First-principles data

WVNbTaTe8 (space group Cm), (100)-plane biaxial strain: +4.5% by optB88-vdW → net spin moment 0.14 μB/atom
GeAs4STe6 (space group P-3m1), +1.5% biaxial (0001) strain at constant perpendicular cell length by r2SCAN+rVV10 → mean NN distance 2.846 Å, shortest Te–neighbor distance in the first coordination shell 2.828 Å, distance from tellurium to the furthest atom in its first coordination sphere 3.008 Å